Computed values

F-covered Ir(111) at a coverage of 5.2 F atoms/nm², starting from the clean surface, removal of one surface atom as IrF4(g), 0.76 nm² cell by r2SCAN+rVV10 (remark: not checked against measurements; an upper bound) -> removal energy at the easiest site found, with any ligands taken from the surface 5.75 eV